Task: estimate the r²SCAN+rVV10 result for Rb2SnTe5 (I4/mcm).
Answer: mean atomic volume 36.5 Å³/atom